Computed values

* cubic Na2SrOsO6 (Fm-3m, #225): MACE-MPA-0 (machine-learned potential) elastic constant C11 161.6 GPa, elastic constant C12 23.63 GPa, elastic constant C44 -1165 GPa
* rhombohedral HfCdNAs (R-3m, #166): PBEsol formation energy -0.76 eV/atom